First-principles data

compound & case & theory & remark & binding energy (positive if bound) relative to interstitial F 5.5 Å into the amorphous SiO2 (Fermi level at the VBM of amorphous HfO2) [eV] & binding energy (positive if bound) relative to interstitial F 5.5 Å into the amorphous SiO2 (Fermi level at mid-gap of amorphous HfO2) [eV] \\
\hline
O vacancy with added F near the amorphous HfO2/amorphous SiO2 interface (model 2) & distance from interface 1 into the amorphous HfO2: 0.3 Å & r²SCAN & one site in one model; a lower structure may be missing; not checked against measurements & 2.48 & 3.10 \\